- monoclinic Cd3S2Se [C2/c]: DFT-PBEsol V/N 20.7 A^3/atom
- monoclinic KNaZnCdBiSb [Cm]: DFT (r2SCAN) V/N 30.0 A^3/atom
- tetragonal Cu2HgSiS4 [I-42m]: PET-OMAD-S (machine-learned potential) V/N 18.7 A^3/atom
- hexagonal Hf3Au2CuAl3 [P-62m]: DFT (r2SCAN) V/N 17.5 A^3/atom